Relaxed structures from a DFT study of these cases:
- a single Rh adatom on Si(111), with one CH3 on each top Si atom
- a 2-atom Rh cluster on Si(111), with one CH3 on each top Si atom
- a 3-atom Rh cluster on Si(111), with one CH3 on each top Si atom
- a 4-atom Rh cluster on Si(111), with one CH3 on each top Si atom
- a 5-atom Rh cluster on Si(111), with one CH3 on each top Si atom
- a 6-atom Rh cluster on Si(111), with one CH3 on each top Si atom

They can include metastable forms and reference structures, such as a clean host or a free molecule. Learned potentials proposed many of the starting structures, and made any amorphous part.

A slab (C9H36Rh2Si54), relaxed in r2SCAN+rVV10 with the first 27 atoms held:
101
Lattice="11.531 0 0 -5.7655 9.9861 0 0 0 29.4" pbc="T T F"
H 1.919 1.111 2
H 5.762 1.111 2
H 9.606 1.111 2
H -0.003 4.44 2
H 3.841 4.44 2
H 7.684 4.44 2
H -1.925 7.769 2
H 1.919 7.769 2
H 5.762 7.769 2
Si 1.919 1.111 3.496
Si 5.762 1.111 3.496
Si 9.606 1.111 3.496
Si -0.003 4.44 3.496
Si 3.841 4.44 3.496
Si 7.684 4.44 3.496
Si -1.925 7.769 3.496
Si 1.919 7.769 3.496
Si 5.762 7.769 3.496
Si 3.841 0.002 4.28
Si 7.684 0.002 4.28
Si 11.528 0.002 4.28
Si 1.919 3.33 4.28
Si 5.762 3.33 4.28
Si 9.606 3.33 4.28
Si -0.003 6.659 4.28
Si 3.841 6.659 4.28
Si 7.684 6.659 4.28
Si 3.754 0.048 6.591
Si 1.908 3.269 6.62
Si 5.773 3.329 6.632
Si 9.607 3.326 6.635
Si -0.001 6.643 6.624
Si 3.866 6.621 6.626
Si -3.827 6.659 6.631
Si 5.762 9.983 6.62
Si 1.901 9.97 6.663
Si -0.154 8.925 7.337
Si -0.021 2.203 7.434
Si 3.854 2.234 7.432
Si 7.686 2.219 7.447
Si 1.951 5.45 7.358
Si -1.909 5.55 7.424
Si 5.794 5.547 7.425
Si -3.862 8.87 7.436
Si 3.898 8.851 7.419
Rh 1.771 7.722 8.134
Si 1.937 5.602 9.724
Si -0.151 8.993 9.656
Rh 1.96 9.977 9.73
Si 0.025 2.259 9.782
Si 3.866 2.258 9.778
Si 7.703 2.369 9.801
Si -1.876 5.576 9.77
Si 5.802 5.563 9.776
Si -3.77 8.906 9.79
Si 4.1 8.946 9.776
Si 3.862 4.497 10.55
Si 1.952 1.141 10.569
Si 0.048 4.485 10.551
Si 7.739 4.528 10.619
Si 5.887 7.75 10.627
Si -1.852 7.767 10.605
Si 2.128 7.801 10.635
Si 5.788 1.211 10.663
Si 9.678 1.176 10.68
C 1.952 1.128 12.474
C 0.037 4.477 12.456
C 3.862 4.492 12.456
C 7.717 4.5 12.519
C 1.954 7.73 12.526
C -1.868 7.773 12.506
C 5.831 7.772 12.526
C 5.74 1.186 12.566
C 9.687 1.205 12.582
H -0.584 3.663 12.834
H 3.236 3.686 12.843
H 4.872 4.346 12.842
H 1.319 0.326 12.857
H 5.263 0.274 12.931
H 2.961 0.975 12.86
H 1.577 2.072 12.873
H 7.102 3.675 12.881
H 1.044 4.343 12.853
H 8.725 4.376 12.92
H -0.36 5.414 12.851
H 3.48 5.434 12.852
H 7.305 5.428 12.92
H 1.427 6.839 12.867
H -2.473 6.952 12.893
H 5.222 6.952 12.91
H -0.857 7.663 12.901
H 6.833 7.681 12.949
H 1.424 8.618 12.877
H -2.281 8.708 12.887
H 5.401 8.711 12.879
H 9.151 0.334 12.965
H 6.758 1.208 12.962
H 10.703 1.187 12.98
H 5.193 2.038 12.974
H 9.189 2.096 12.969
H 2.947 7.734 12.982

A slab (C9H36Rh2Si54), relaxed in r2SCAN+rVV10 with the first 27 atoms held:
101
Lattice="11.531 0 0 -5.7655 9.9861 0 0 0 29.4" pbc="T T F"
H 1.919 1.111 2
H 5.762 1.111 2
H 9.606 1.111 2
H -0.003 4.44 2
H 3.841 4.44 2
H 7.684 4.44 2
H -1.925 7.769 2
H 1.919 7.769 2
H 5.762 7.769 2
Si 1.919 1.111 3.496
Si 5.762 1.111 3.496
Si 9.606 1.111 3.496
Si -0.003 4.44 3.496
Si 3.841 4.44 3.496
Si 7.684 4.44 3.496
Si -1.925 7.769 3.496
Si 1.919 7.769 3.496
Si 5.762 7.769 3.496
Si 3.841 0.002 4.28
Si 7.684 0.002 4.28
Si 11.528 0.002 4.28
Si 1.919 3.33 4.28
Si 5.762 3.33 4.28
Si 9.606 3.33 4.28
Si -0.003 6.659 4.28
Si 3.841 6.659 4.28
Si 7.684 6.659 4.28
Si 3.846 0.005 6.635
Si -1.897 3.308 6.631
Si 1.962 3.329 6.615
Si 3.861 6.622 6.615
Si 0.011 6.65 6.63
Si 7.682 6.654 6.634
Si -5.747 9.975 6.61
Si 1.951 9.973 6.63
Si 5.804 3.306 6.666
Si 0.046 2.212 7.353
Si 3.861 2.217 7.435
Si 1.928 5.543 7.406
Si 5.773 5.535 7.433
Si -1.926 5.558 7.412
Si 3.873 8.84 7.352
Si -3.843 8.877 7.412
Si -0.01 8.873 7.415
Si 7.729 2.195 7.478
Rh 7.396 0.487 9.27
Rh 9.044 3.338 9.273
Si -0.105 2.288 9.68
Si 1.883 5.568 9.749
Si 3.731 8.937 9.678
Si 3.7 2.254 9.788
Si -1.948 5.689 9.771
Si 5.655 5.662 9.785
Si -0.131 8.825 9.777
Si -3.973 8.952 9.758
Si 7.081 2.57 10.057
Si 9.455 1.197 10.403
Si -0.061 4.509 10.533
Si 1.833 7.779 10.535
Si 1.762 1.181 10.555
Si 3.779 4.473 10.571
Si -2.071 7.853 10.593
Si 5.623 7.875 10.556
Si 5.47 1.045 10.719
Si 7.587 4.736 10.706
C 9.354 1.236 12.305
C -0.085 4.455 12.436
C 1.87 7.805 12.438
C 1.744 1.169 12.456
C 3.788 4.466 12.475
C -2.034 7.829 12.492
C 5.632 7.896 12.46
C 5.515 1.039 12.621
C 7.618 4.704 12.612
H 8.879 0.333 12.691
H 10.352 1.306 12.745
H 8.78 2.099 12.655
H 1.073 0.396 12.834
H 1.402 2.128 12.847
H -0.736 3.655 12.795
H 0.915 4.288 12.838
H -0.456 5.398 12.841
H 1.272 6.982 12.833
H 2.885 7.7 12.824
H 6.652 7.847 12.845
H 1.455 8.738 12.822
H 5.173 8.813 12.836
H 2.741 0.978 12.856
H 3.154 3.668 12.865
H 4.799 4.309 12.855
H 3.419 5.414 12.872
H -2.619 6.994 12.879
H 5.077 7.048 12.865
H -1.012 7.726 12.861
H -2.454 8.75 12.9
H 4.968 0.195 13.043
H 6.547 0.979 12.971
H 5.081 1.961 13.011
H 7.059 3.847 12.995
H 8.644 4.624 12.975
H 7.174 5.608 13.031

A slab (C9H36Rh2Si54), relaxed in r2SCAN+rVV10 with the first 27 atoms held:
101
Lattice="11.531 0 0 -5.7655 9.9861 0 0 0 29.4" pbc="T T F"
H 1.919 1.111 2
H 5.762 1.111 2
H 9.606 1.111 2
H -0.003 4.44 2
H 3.841 4.44 2
H 7.684 4.44 2
H -1.925 7.769 2
H 1.919 7.769 2
H 5.762 7.769 2
Si 1.919 1.111 3.496
Si 5.762 1.111 3.496
Si 9.606 1.111 3.496
Si -0.003 4.44 3.496
Si 3.841 4.44 3.496
Si 7.684 4.44 3.496
Si -1.925 7.769 3.496
Si 1.919 7.769 3.496
Si 5.762 7.769 3.496
Si 3.841 0.002 4.28
Si 7.684 0.002 4.28
Si 11.528 0.002 4.28
Si 1.919 3.33 4.28
Si 5.762 3.33 4.28
Si 9.606 3.33 4.28
Si -0.003 6.659 4.28
Si 3.841 6.659 4.28
Si 7.684 6.659 4.28
Si 3.795 0.008 6.606
Si 11.523 0.004 6.635
Si 5.732 3.323 6.632
Si 9.606 3.31 6.629
Si 1.832 3.375 6.604
Si -3.84 6.65 6.629
Si -0.012 6.574 6.603
Si 3.849 6.665 6.639
Si 1.868 9.961 6.642
Si 3.702 2.3 7.346
Si -0.067 8.751 7.32
Si -0.017 2.21 7.438
Si -1.935 5.522 7.428
Si 5.779 5.542 7.432
Si 1.934 5.563 7.425
Si -3.852 8.869 7.419
Si 7.722 2.256 7.481
Si 3.872 8.873 7.482
Rh 5.622 1.105 8.011
Rh 7.937 0.02 9.211
Si 3.924 2.237 9.696
Si 0.065 8.85 9.664
Si 0.095 2.239 9.783
Si 7.872 2.382 9.843
Si -1.817 5.603 9.777
Si 2.004 5.575 9.765
Si 5.859 5.556 9.78
Si 4.111 8.813 9.828
Si -3.742 8.897 9.761
Si 2.034 1.125 10.539
Si 5.96 1.168 10.522
Si 3.94 4.442 10.538
Si 2.066 7.806 10.541
Si 9.75 1.11 10.621
Si 0.089 4.466 10.564
Si 7.801 4.545 10.626
Si 5.958 7.733 10.641
Si -1.814 7.826 10.557
C 2.027 1.118 12.445
C 5.877 1.052 12.421
C 3.914 4.42 12.442
C 1.991 7.833 12.446
C 9.698 1.076 12.527
C 0.063 4.452 12.469
C 7.759 4.505 12.527
C 5.916 7.747 12.541
C -1.823 7.807 12.459
H 5.303 0.192 12.764
H 1.414 0.299 12.827
H 3.037 0.999 12.84
H 6.886 0.987 12.833
H 5.409 1.957 12.816
H 1.618 2.051 12.837
H -0.565 3.641 12.841
H 3.275 3.62 12.818
H 4.917 4.267 12.845
H 3.534 5.367 12.832
H -2.415 6.967 12.829
H 1.412 6.981 12.808
H -0.81 7.699 12.848
H 1.519 8.743 12.816
H 9.137 0.213 12.888
H 10.711 1.01 12.93
H 9.233 1.977 12.931
H 7.144 3.67 12.87
H 1.068 4.314 12.873
H 8.763 4.374 12.933
H -0.331 5.391 12.864
H 7.34 5.423 12.942
H 5.3 6.93 12.921
H 2.99 7.767 12.882
H -2.248 8.726 12.866
H 5.495 8.686 12.903
H 6.918 7.643 12.962

A slab (C9H36Rh2Si54), relaxed in PBEsol with the first 27 atoms held:
101
Lattice="11.531 0 0 -5.7655 9.9861 0 0 0 29.4" pbc="T T F"
H 1.919 1.111 2
H 5.762 1.111 2
H 9.606 1.111 2
H -0.003 4.44 2
H 3.841 4.44 2
H 7.684 4.44 2
H -1.925 7.769 2
H 1.919 7.769 2
H 5.762 7.769 2
Si 1.919 1.111 3.496
Si 5.762 1.111 3.496
Si 9.606 1.111 3.496
Si -0.003 4.44 3.496
Si 3.841 4.44 3.496
Si 7.684 4.44 3.496
Si -1.925 7.769 3.496
Si 1.919 7.769 3.496
Si 5.762 7.769 3.496
Si 3.841 0.002 4.28
Si 7.684 0.002 4.28
Si 11.528 0.002 4.28
Si 1.919 3.33 4.28
Si 5.762 3.33 4.28
Si 9.606 3.33 4.28
Si -0.003 6.659 4.28
Si 3.841 6.659 4.28
Si 7.684 6.659 4.28
Si 3.853 0 6.632
Si -1.894 3.309 6.639
Si 1.97 3.326 6.612
Si 0.02 6.644 6.625
Si 3.869 6.616 6.611
Si 7.69 6.648 6.631
Si -5.736 9.969 6.603
Si 1.949 9.965 6.638
Si 5.807 3.303 6.655
Si 0.053 2.204 7.343
Si 3.883 8.838 7.339
Si 3.87 2.213 7.428
Si 1.937 5.538 7.401
Si 5.782 5.527 7.425
Si -1.917 5.558 7.409
Si -3.836 8.871 7.407
Si -0.009 8.863 7.413
Si 7.724 2.191 7.49
Rh 7.408 0.38 9.282
Rh 9.134 3.37 9.277
Si -0.121 2.289 9.661
Si 1.907 5.561 9.743
Si -4.01 8.973 9.748
Si 3.729 8.953 9.656
Si 3.724 2.24 9.777
Si 7.039 2.587 9.829
Si 5.687 5.643 9.773
Si -1.92 5.724 9.76
Si -0.158 8.784 9.765
Si 9.408 1.223 10.408
Si 1.749 1.202 10.55
Si -0.057 4.525 10.521
Si 1.821 7.783 10.521
Si 3.806 4.461 10.56
Si -2.123 7.878 10.609
Si 5.6 7.872 10.55
Si 5.508 1.03 10.686
Si 7.626 4.703 10.67
C 9.341 1.247 12.309
C 1.753 1.172 12.45
C -0.076 4.443 12.423
C 1.876 7.819 12.422
C 3.804 4.466 12.464
C -2.056 7.83 12.505
C 5.626 7.895 12.453
C 5.563 1.066 12.584
C 7.623 4.64 12.569
H 8.897 0.318 12.698
H 10.351 1.351 12.736
H 8.735 2.097 12.664
H 1.041 0.424 12.831
H 2.756 0.92 12.83
H -0.756 3.65 12.772
H 0.931 4.237 12.817
H -0.419 5.4 12.848
H 1.255 7.004 12.828
H 2.901 7.689 12.802
H 6.656 7.796 12.829
H 1.483 8.773 12.805
H 5.212 8.842 12.833
H 6.606 1.022 12.935
H 1.469 2.154 12.858
H 3.133 3.686 12.858
H 7.056 3.765 12.927
H 4.816 4.275 12.854
H 3.462 5.438 12.853
H -2.676 7.007 12.893
H 5.03 7.067 12.867
H -1.023 7.676 12.854
H -2.432 8.772 12.935
H 5.022 0.21 13.017
H 5.107 1.993 12.964
H 8.652 4.561 12.953
H 7.159 5.544 12.994

A slab (C9H36Rh2Si54), relaxed in rev-vdW-DF2 with the first 27 atoms held:
101
Lattice="11.531 0 0 -5.7655 9.9861 0 0 0 29.4" pbc="T T F"
H 1.919 1.111 2
H 5.762 1.111 2
H 9.606 1.111 2
H -0.003 4.44 2
H 3.841 4.44 2
H 7.684 4.44 2
H -1.925 7.769 2
H 1.919 7.769 2
H 5.762 7.769 2
Si 1.919 1.111 3.496
Si 5.762 1.111 3.496
Si 9.606 1.111 3.496
Si -0.003 4.44 3.496
Si 3.841 4.44 3.496
Si 7.684 4.44 3.496
Si -1.925 7.769 3.496
Si 1.919 7.769 3.496
Si 5.762 7.769 3.496
Si 3.841 0.002 4.28
Si 7.684 0.002 4.28
Si 11.528 0.002 4.28
Si 1.919 3.33 4.28
Si 5.762 3.33 4.28
Si 9.606 3.33 4.28
Si -0.003 6.659 4.28
Si 3.841 6.659 4.28
Si 7.684 6.659 4.28
Si 3.847 0.003 6.643
Si -1.898 3.307 6.637
Si 1.964 3.324 6.626
Si 0.014 6.648 6.638
Si 3.864 6.621 6.625
Si 7.683 6.654 6.642
Si -5.75 9.976 6.621
Si 1.95 9.974 6.637
Si 5.806 3.305 6.673
Si 0.044 2.214 7.375
Si 1.932 5.539 7.424
Si -1.925 5.555 7.424
Si 3.868 8.84 7.373
Si -3.844 8.877 7.426
Si -0.006 8.872 7.427
Si 3.866 2.213 7.456
Si 7.727 2.197 7.488
Si 5.777 5.533 7.453
Rh 7.379 0.532 9.308
Rh 8.999 3.333 9.316
Si -0.118 2.289 9.709
Si 3.718 8.945 9.708
Si 3.698 2.243 9.819
Si 1.9 5.555 9.777
Si -1.927 5.685 9.791
Si 5.656 5.672 9.813
Si -0.115 8.811 9.797
Si -3.973 8.951 9.779
Si 7.017 2.608 10.149
Si 9.441 1.204 10.452
Si 1.751 1.178 10.585
Si -0.046 4.505 10.569
Si 3.795 4.462 10.606
Si 1.843 7.763 10.572
Si -2.068 7.853 10.617
Si 5.618 7.887 10.585
Si 5.446 1.017 10.779
Si 7.594 4.777 10.758
C 9.346 1.243 12.363
C 1.737 1.164 12.496
C -0.077 4.458 12.483
C 3.805 4.457 12.519
C -2.029 7.826 12.527
C 1.873 7.795 12.485
C 5.631 7.908 12.499
C 5.505 1.019 12.692
H 8.749 2.101 12.712
C 7.625 4.724 12.675
H 8.887 0.325 12.754
H 10.351 1.337 12.803
H -0.752 3.67 12.844
H 1.031 0.413 12.878
H 2.733 0.929 12.896
H 1.434 2.143 12.891
H 3.144 3.673 12.914
H 0.926 4.268 12.891
H 4.819 4.269 12.9
H -0.429 5.419 12.886
H 3.464 5.423 12.919
H -2.629 6.994 12.916
H 1.249 6.983 12.886
H 5.066 7.059 12.908
H -1.001 7.71 12.897
H 2.892 7.667 12.876
H 6.659 7.851 12.885
H 1.478 8.748 12.865
H -2.441 8.759 12.936
H 5.177 8.835 12.878
H 6.549 0.969 13.032
H 7.057 3.859 13.049
H 8.658 4.632 13.038
H 4.966 0.169 13.13
H 5.065 1.948 13.081
H 7.183 5.631 13.111

A slab (C9H36Rh3Si54), relaxed in r2SCAN+rVV10 with the first 27 atoms held:
102
Lattice="11.531 0 0 -5.7655 9.9861 0 0 0 29.4" pbc="T T F"
H 1.919 1.111 2
H 5.762 1.111 2
H 9.606 1.111 2
H -0.003 4.44 2
H 3.841 4.44 2
H 7.684 4.44 2
H -1.925 7.769 2
H 1.919 7.769 2
H 5.762 7.769 2
Si 1.919 1.111 3.496
Si 5.762 1.111 3.496
Si 9.606 1.111 3.496
Si -0.003 4.44 3.496
Si 3.841 4.44 3.496
Si 7.684 4.44 3.496
Si -1.925 7.769 3.496
Si 1.919 7.769 3.496
Si 5.762 7.769 3.496
Si 3.841 0.002 4.28
Si 7.684 0.002 4.28
Si 11.528 0.002 4.28
Si 1.919 3.33 4.28
Si 5.762 3.33 4.28
Si 9.606 3.33 4.28
Si -0.003 6.659 4.28
Si 3.841 6.659 4.28
Si 7.684 6.659 4.28
Si 7.728 0.023 6.643
Si 11.521 0.01 6.632
Si 5.772 3.334 6.639
Si -1.852 3.397 6.612
Si 1.881 3.387 6.614
Si 3.85 6.65 6.638
Si 7.669 6.639 6.637
Si 0.002 6.699 6.618
Si -1.994 9.971 6.639
Si 0.012 2.22 7.438
Si 3.758 2.231 7.356
Si 7.787 2.278 7.353
Si 5.759 5.528 7.44
Si -1.911 5.6 7.44
Si 1.914 5.588 7.437
Si -3.897 8.84 7.448
Si -0.013 8.922 7.401
Si 3.865 8.855 7.446
Rh 5.784 1.527 8.593
Si 3.712 2.289 9.708
Si 7.845 2.304 9.701
Si -0.023 8.461 9.708
Rh 1.9 9.87 9.749
Si 0.013 2.217 9.787
Si -1.907 5.547 9.799
Si 1.958 5.517 9.792
Si 5.786 5.469 9.796
Si -3.985 8.837 9.815
Si 3.996 8.827 9.809
Rh -1.845 9.91 9.932
Si 0.02 4.431 10.576
Si 3.867 4.402 10.623
Si 7.72 4.418 10.615
Si 1.876 1.091 10.69
Si 9.674 1.074 10.657
Si 5.763 7.634 10.678
Si 1.959 7.668 10.716
Si 5.845 0.856 10.839
Si -2.075 7.683 10.773
C 0.007 4.428 12.48
C 3.828 4.428 12.524
C 7.7 4.447 12.515
C 1.815 1.123 12.593
C 9.671 1.099 12.559
C 1.934 7.639 12.614
C 5.756 7.687 12.573
C 5.857 1.258 12.675
C -1.985 7.608 12.667
H 9.101 0.248 12.937
H 9.197 2.009 12.932
H 5.225 2.121 12.893
H -0.642 3.638 12.862
H 3.219 3.607 12.906
H 7.046 3.666 12.903
H 1.01 4.261 12.878
H 4.833 4.327 12.937
H 8.699 4.286 12.922
H -0.355 5.381 12.869
H 3.404 5.362 12.894
H 7.333 5.406 12.883
H 5.347 8.635 12.925
H 1.311 0.235 12.981
H 2.836 1.119 12.982
H 10.679 1.052 12.972
H 1.298 2.002 12.979
H 1.457 6.741 13.007
H 5.152 6.877 12.985
H 6.769 7.588 12.965
H -0.939 7.672 12.978
H 2.951 7.686 13.011
H 1.398 8.513 12.987
H 6.86 1.433 13.063
H -2.409 6.698 13.091
H -2.504 8.473 13.085
H 5.424 0.399 13.195

A slab (C9H36Rh3Si54), relaxed in PBEsol with the first 27 atoms held:
102
Lattice="11.531 0 0 -5.7655 9.9861 0 0 0 29.4" pbc="T T F"
H 1.919 1.111 2
H 5.762 1.111 2
H 9.606 1.111 2
H -0.003 4.44 2
H 3.841 4.44 2
H 7.684 4.44 2
H -1.925 7.769 2
H 1.919 7.769 2
H 5.762 7.769 2
Si 1.919 1.111 3.496
Si 5.762 1.111 3.496
Si 9.606 1.111 3.496
Si -0.003 4.44 3.496
Si 3.841 4.44 3.496
Si 7.684 4.44 3.496
Si -1.925 7.769 3.496
Si 1.919 7.769 3.496
Si 5.762 7.769 3.496
Si 3.841 0.002 4.28
Si 7.684 0.002 4.28
Si 11.528 0.002 4.28
Si 1.919 3.33 4.28
Si 5.762 3.33 4.28
Si 9.606 3.33 4.28
Si -0.003 6.659 4.28
Si 3.841 6.659 4.28
Si 7.684 6.659 4.28
Si 11.504 0.01 6.629
Si 5.775 3.315 6.629
Si -1.812 3.427 6.603
Si 1.868 3.405 6.602
Si 3.848 6.649 6.636
Si 7.667 6.626 6.632
Si 0.01 6.731 6.617
Si -2.018 9.971 6.64
Si 7.72 0.053 6.653
Si 3.738 2.238 7.32
Si 7.824 2.314 7.314
Si 0.024 2.216 7.433
Si 5.756 5.512 7.429
Si -1.896 5.622 7.438
Si 1.91 5.599 7.436
Si -3.917 8.827 7.437
Si -0.029 8.943 7.418
Si 3.85 8.852 7.455
Rh 5.81 1.385 8.416
Rh 1.934 9.754 9.598
Si 3.769 2.225 9.653
Si 7.831 2.228 9.653
Si -0.012 8.336 9.692
Si 0.043 2.187 9.777
Si 5.807 5.414 9.778
Si -1.893 5.512 9.792
Si 1.982 5.472 9.784
Si -3.992 8.811 9.795
Si 4.061 8.789 9.802
Rh -1.819 9.841 9.841
Si 9.685 1.026 10.603
Si 3.892 4.335 10.592
Si 7.735 4.346 10.582
Si 0.038 4.399 10.569
Si 5.9 0.807 10.72
Si 1.916 1.044 10.657
Si 2.008 7.626 10.699
Si 5.798 7.564 10.688
Si -2.083 7.649 10.768
C 9.659 1.054 12.505
C 0.02 4.403 12.474
C 3.849 4.359 12.493
C 7.713 4.382 12.482
C 1.856 1.089 12.56
C 5.918 1.188 12.566
C 1.963 7.622 12.596
C 5.781 7.631 12.581
C -1.997 7.583 12.662
H 5.273 2.053 12.79
H 7.369 5.362 12.847
H 9.064 0.21 12.887
H 10.679 0.979 12.914
H 1.337 1.985 12.934
H 9.21 1.986 12.883
H 3.208 3.549 12.874
H -0.649 3.617 12.858
H 7.033 3.612 12.877
H 1.029 4.219 12.876
H 4.859 4.23 12.914
H 8.719 4.198 12.892
H 3.447 5.317 12.859
H -0.331 5.373 12.86
H 5.396 8.604 12.925
H 1.335 0.202 12.956
H 2.883 1.081 12.958
H 6.931 1.374 12.95
H 1.462 6.723 12.987
H 5.142 6.835 12.993
H 6.798 7.5 12.983
H -0.942 7.641 12.976
H 2.983 7.655 13.01
H 1.427 8.514 12.959
H 5.488 0.316 13.087
H -2.432 6.664 13.084
H -2.518 8.458 13.082

A slab (C9H36Rh3Si54), relaxed in rev-vdW-DF2 with the first 27 atoms held:
102
Lattice="11.531 0 0 -5.7655 9.9861 0 0 0 29.4" pbc="T T F"
H 1.919 1.111 2
H 5.762 1.111 2
H 9.606 1.111 2
H -0.003 4.44 2
H 3.841 4.44 2
H 7.684 4.44 2
H -1.925 7.769 2
H 1.919 7.769 2
H 5.762 7.769 2
Si 1.919 1.111 3.496
Si 5.762 1.111 3.496
Si 9.606 1.111 3.496
Si -0.003 4.44 3.496
Si 3.841 4.44 3.496
Si 7.684 4.44 3.496
Si -1.925 7.769 3.496
Si 1.919 7.769 3.496
Si 5.762 7.769 3.496
Si 3.841 0.002 4.28
Si 7.684 0.002 4.28
Si 11.528 0.002 4.28
Si 1.919 3.33 4.28
Si 5.762 3.33 4.28
Si 9.606 3.33 4.28
Si -0.003 6.659 4.28
Si 3.841 6.659 4.28
Si 7.684 6.659 4.28
Si 11.521 0.01 6.64
Si 5.771 3.33 6.645
Si -1.848 3.404 6.621
Si 1.873 3.395 6.622
Si 3.85 6.647 6.646
Si 7.668 6.637 6.646
Si 0.002 6.709 6.627
Si -1.998 9.973 6.65
Si 7.732 0.023 6.654
Si 3.751 2.233 7.365
Si 7.791 2.277 7.365
Si -0.013 8.935 7.42
Si 0.011 2.218 7.458
Si 5.758 5.523 7.456
Si -1.909 5.606 7.461
Si 1.911 5.595 7.459
Si -3.9 8.838 7.465
Si 3.867 8.852 7.463
Rh 5.779 1.543 8.644
Si 3.683 2.289 9.725
Si 7.866 2.301 9.723
Si -0.025 8.416 9.724
Si 0.012 2.213 9.816
Si 5.785 5.449 9.82
Si -1.908 5.545 9.829
Si 1.958 5.513 9.823
Si -3.997 8.829 9.838
Si 4.007 8.819 9.831
Rh 1.894 9.857 9.771
Rh -1.843 9.897 9.949
Si 0.019 4.427 10.61
Si 1.867 1.077 10.73
Si 9.68 1.062 10.695
Si 3.864 4.392 10.659
Si 7.721 4.409 10.651
Si 5.763 7.612 10.715
Si -2.085 7.675 10.819
Si 1.969 7.66 10.764
Si 5.844 0.839 10.894
C 0.003 4.421 12.525
C 1.813 1.106 12.642
C 9.669 1.084 12.606
C 3.827 4.412 12.571
C 7.699 4.437 12.562
C 5.752 7.675 12.619
C 5.853 1.231 12.744
C -1.986 7.607 12.722
C 1.931 7.635 12.671
H -0.654 3.627 12.907
H 1.011 4.248 12.927
H -0.358 5.381 12.919
H 3.402 5.352 12.949
H 7.333 5.402 12.935
H 1.315 0.206 13.033
H 9.098 0.223 12.984
H 10.684 1.042 13.028
H 2.843 1.111 13.031
H 1.286 1.987 13.035
H 9.185 1.998 12.982
H 5.202 2.087 12.975
H 3.213 3.584 12.954
H 7.038 3.652 12.95
H 4.84 4.309 12.985
H 8.705 4.271 12.972
H 5.145 6.859 13.036
H 6.772 7.58 13.018
H -0.933 7.688 13.033
H 1.375 8.509 13.04
H 5.335 8.631 12.969
H 6.863 1.422 13.13
H 1.461 6.725 13.068
H 2.952 7.699 13.078
H -2.523 8.472 13.141
H -2.4 6.686 13.153
H 5.436 0.352 13.263

A slab (C9H36Rh4Si54), relaxed in r2SCAN+rVV10 with the first 27 atoms held:
103
Lattice="11.531 0 0 -5.7655 9.9861 0 0 0 29.4" pbc="T T F"
H 1.919 1.111 2
H 5.762 1.111 2
H 9.606 1.111 2
H -0.003 4.44 2
H 3.841 4.44 2
H 7.684 4.44 2
H -1.925 7.769 2
H 1.919 7.769 2
H 5.762 7.769 2
Si 1.919 1.111 3.496
Si 5.762 1.111 3.496
Si 9.606 1.111 3.496
Si -0.003 4.44 3.496
Si 3.841 4.44 3.496
Si 7.684 4.44 3.496
Si -1.925 7.769 3.496
Si 1.919 7.769 3.496
Si 5.762 7.769 3.496
Si 3.841 0.002 4.28
Si 7.684 0.002 4.28
Si 11.528 0.002 4.28
Si 1.919 3.33 4.28
Si 5.762 3.33 4.28
Si 9.606 3.33 4.28
Si -0.003 6.659 4.28
Si 3.841 6.659 4.28
Si 7.684 6.659 4.28
Si 7.702 0.007 6.64
Si 11.515 0.001 6.644
Si 1.841 3.347 6.6
Si 5.746 3.342 6.639
Si -1.873 3.388 6.6
Si 0.02 6.584 6.6
Si 3.847 6.647 6.644
Si -3.841 6.67 6.644
Si -1.928 9.969 6.639
Si 3.729 2.299 7.378
Si 7.805 2.276 7.378
Si -0.015 8.745 7.376
Si -0.03 2.204 7.452
Si 1.945 5.535 7.451
Si -1.927 5.58 7.451
Si 5.776 5.557 7.46
Si -3.862 8.886 7.459
Si 3.841 8.861 7.459
Rh 5.761 1.113 7.925
Rh 3.922 0.045 9.727
Rh 7.605 0.054 9.729
Si 3.544 2.416 9.693
Si 7.999 2.381 9.692
Rh 5.756 3.239 9.729
Si -0.025 8.528 9.691
Si -0.042 2.209 9.812
Si 1.947 5.524 9.812
Si -1.919 5.589 9.812
Si 5.796 5.644 9.824
Si 3.903 8.802 9.823
Si -3.946 8.861 9.823
Si -0.005 4.441 10.585
Si 9.663 1.008 10.738
Si 1.866 1.135 10.703
Si 3.899 4.544 10.738
Si 7.728 4.474 10.705
Si 1.923 7.714 10.704
Si -2.044 7.771 10.738
Si 5.761 7.769 10.716
Si 5.76 1.113 10.762
C -0.005 4.44 12.491
C 1.848 1.135 12.602
C 9.667 1.099 12.633
C 3.819 4.505 12.633
C 7.738 4.49 12.603
C -1.968 7.721 12.632
C 1.931 7.698 12.602
C 5.762 7.77 12.607
C 5.759 1.113 12.653
H -0.648 3.649 12.88
H 1.002 4.279 12.88
H -0.369 5.393 12.88
H 5.437 0.142 13.038
H 9.125 0.247 13.047
H 1.306 0.269 12.988
H 2.871 1.082 12.976
H 10.677 1.105 13.045
H 6.76 1.32 13.039
H 5.078 1.876 13.036
H 1.377 2.035 13.001
H 9.162 2.008 12.966
H 3.279 3.615 12.966
H 7.181 3.629 12.977
H 8.752 4.449 13.003
H 4.828 4.457 13.047
H 3.314 5.379 13.043
H 7.258 5.391 12.99
H -2.469 6.844 13.043
H 1.398 6.834 13.002
H 5.165 6.941 12.99
H -0.928 7.704 12.966
H 2.952 7.675 12.989
H 6.778 7.668 12.99
H -2.435 8.617 13.046
H 1.454 8.605 12.976
H 5.342 8.701 12.99
